First-principles data

Mo(110) with adsorbed BH2N(CH3)2; detailed balance with unit sticking on rev-vdW-DF2 (remark: this method missed its lab check on binding energies); log₁₀ of the desorption rate coefficient in s⁻¹ at 200 °C -8.4; log₁₀ of the desorption rate coefficient in s⁻¹ at 300 °C -3.8; log₁₀ of the desorption rate coefficient in s⁻¹ at 400 °C -0.6